monoclinic HfO2 [P21/c], C on O's site next to interstitial H, charge 0, spin 1/2, on the O site with 3 Hf at a mean 2.08 Å, about C1 symmetry, nucleus: O with 4 Hf at 2.12 to 2.25 Å, 2.62 Å from the atom with the most spin
functional: r²SCAN on HSE06 geometries
remark: this charge is never the stable one
¹⁷O quadrupole coupling constant: -0.70 MHz
integrated spin magnetization in the atom's Voronoi volume: 0.023 electrons

an isolated pair of neutral Pd and Au atoms, lowest electronic state found, head-on collision, by centre-of-mass energy
functional: scalar-relativistic r²SCAN
remark: not checked against measurements
r_min at 1 eV: 1.961 Å
r_min at 3 eV: 1.876 Å
r_min at 10 eV: 1.708 Å
r_min at 30 eV: 1.497 Å
r_min at 100 eV: 1.231 Å
r_min at 300 eV: 0.985 Å